Simulation summary

We ran r2SCAN+rVV10 on amorphous Al0.54Ba0.25Si0.16Sr0.05Ox (remark: a learned potential made the glass) and found that its mass per unit volume is 3.731 g/cm^3, its elastic modulus is 72.4 GPa, its average cation coordination number is 5.01, its average distance between bonded atoms is 2.189 angstrom and its formation energy E_f is -3.23 eV per atom. When amorphous B0.7Ca0.3Ox is calculated with r2SCAN+rVV10 (remark: a learned potential made the glass), the mass per unit volume is 2.534 g/cm^3, the elastic modulus is 61.9 GPa, the average cation coordination number is 4.24, the average distance between bonded atoms is 1.876 angstrom and the formation energy E_f is -2.82 eV per atom. When amorphous Sb0.4Se0.39S0.21 is calculated with r2SCAN+rVV10 (remark: a learned potential made the glass), the mass per unit volume is 4.829 g/cm^3, the elastic modulus is 18.0 GPa, the average coordination number is 2.51, the average distance between bonded atoms is 2.593 angstrom and the formation energy E_f is -0.202 eV per atom. When amorphous Co56Fe28B16 is calculated with DFT-r2SCAN (remark: a learned potential made the glass), the mass per unit volume is 8.109 g/cm^3, the average coordination number is 12.4, the average distance between bonded atoms is 2.456 angstrom and the formation energy E_f is 0.0222 eV per atom. We ran r2SCAN+rVV10 on amorphous AlScOx (Al:Sc = 67:33) (remark: a learned potential made the glass) and found that its mass per unit volume is 3.388 g/cm^3, its elastic modulus is 149 GPa, its average cation coordination number is 4.99, its average distance between bonded atoms is 1.923 angstrom and its formation energy E_f is -3.42 eV per atom. When amorphous Ta65Al35 oxide is calculated with r2SCAN+rVV10 (remark: a learned potential made the glass), the mass per unit volume is 6.472 g/cm^3, the elastic modulus is 97.6 GPa, the average cation coordination number is 5.17, the average distance between bonded atoms is 1.903 angstrom and the formation energy E_f is -3.07 eV per atom. When amorphous Bi0.44Ge0.05Te0.51Ox is calculated with r2SCAN+rVV10 (remark: a learned potential made the glass), the mass per unit volume is 6.848 g/cm^3, the elastic modulus is 42.4 GPa, the average cation coordination number is 4.71, the average distance between bonded atoms is 2.149 angstrom and the formation energy E_f is -1.25 eV per atom. We ran r2SCAN+rVV10 on amorphous Sn43Ge29In28 oxide (remark: a learned potential made the glass) and found that its mass per unit volume is 6.112 g/cm^3, its elastic modulus is 113 GPa, its average cation coordination number is 5.52, its average distance between bonded atoms is 2.031 angstrom and its formation energy E_f is -1.75 eV per atom. When amorphous Ge0.48S0.36Si0.16 is calculated with r2SCAN+rVV10 (remark: a learned potential made the glass), the mass per unit volume is 3.585 g/cm^3, the elastic modulus is 49.9 GPa, the average coordination number is 3.27, the average distance between bonded atoms is 2.351 angstrom and the formation energy E_f is -0.154 eV per atom. We ran r2SCAN+rVV10 on amorphous Si50Al39Mg11 oxide (remark: a learned potential made the glass) and found that its mass per unit volume is 2.594 g/cm^3, its elastic modulus is 92.1 GPa, its average cation coordination number is 4.22, its average distance between bonded atoms is 1.745 angstrom and its formation energy E_f is -3.04 eV per atom. We ran r2SCAN+rVV10 on amorphous Sn0.34Ga0.28Zn0.26Si0.12Ox (remark: a learned potential made the glass) and found that its mass per unit volume is 5.444 g/cm^3, its elastic modulus is 102 GPa, its average cation coordination number is 4.89, its average distance between bonded atoms is 1.959 angstrom and its formation energy E_f is -1.94 eV per atom. We ran r2SCAN+rVV10 on amorphous Sb38Ge25Se37 (remark: a learned potential made the glass) and found that its mass per unit volume is 5.334 g/cm^3, its elastic modulus is 29.0 GPa, its average coordination number is 2.97, its average distance between bonded atoms is 2.635 angstrom and its formation energy E_f is -0.0425 eV per atom.